First-principles data

| crystal | system | method | remark | isotropic component of the ¹⁷⁷Hf hyperfine tensor [MHz] | ¹⁷⁷Hf dipolar HFC A_dip (A∥ = A_iso + 2A_dip) [MHz] |
|---|---|---|---|---|---|
| monoclinic hafnium(IV) oxide | nearest-neighbor H_i–O_i pair, charge 0, spin 1/2, about C1 symmetry, nucleus: Hf with 7 O at 2.03 to 2.26 Å, 2.19 Å from the atom with the most spin | HSE | this charge is never the stable one; the isotropic part lacks core polarization | -13.5 | -0.67 |